| Formula | Symmetry | Case | Method | Remark | Formation energy [eV] |
|---|---|---|---|---|---|
| orthorhombic ordered Ge$_{0.25}$Si$_{0.75}$O$_{2}$ | Cmmm | neutral $\mathrm{v_{O}}$ defect (site 1 of 3), 24-atom cell, from the pure elements | DFT (LDA) | doubtful: it includes the strain energy of another functional's geometry | 5.41 |
| rhombohedral ordered Mg$_{0.5}$Hg$_{0.5}$Se$_{0.5}$Te$_{0.5}$ | R3m | neutral $\mathrm{v_{Mg}}$ defect, 28-atom cell, from the pure elements | DFT-r2SCAN | - | 3.85 |
| rock-salt lithium chloride | Fm$\bar{3}$m | neutral $\mathrm{Li_{i}}$ defect, 54-atom cell, Li-rich | DFT-PBEsol | doubtful: it includes the strain energy of another functional's geometry | 2.83 |
| orthorhombic Fe$_{3}$CoB$_{2}$ | Fmm2 | neutral $\mathrm{Fe_{Co}}$ defect, under +1.6% of biaxial strain in the (010) plane ({110} on the underlying tetragonal axes), 24-atom cell, from the pure elements | DFT (LDA) | - | -0.07 |
| trigonal HfTaNbC$_{3}$ | P3m1 | neutral $\mathrm{v_{C}}$ defect (next to 3 Hf and 3 Ta), 24-atom cell, from the pure elements | LAK | doubtful: it includes the strain energy of another functional's geometry | 1.36 |
| hexagonal ordered W$_{0.75}$Mo$_{0.25}$Se$_{2}$ | P$\bar{6}$m2 | neutral $\mathrm{v_{Se}}$ defect (site 4 of 4), 36-atom cell, from the pure elements | PBE+D3(BJ) | - | 3.16 |
| face-centered cubic palladium | - | neutral $\mathrm{C_{i}}$ defect, 27-atom cell, from the pure elements | DFT-r2SCAN | - | 0.30 |
| tetragonal magnesia | P4$_{2}$/mnm | neutral $\mathrm{Mg_{i}}$ defect, 32-atom cell, Mg-rich | MACE-MPA-0 (machine-learned potential) | - | 2.08 |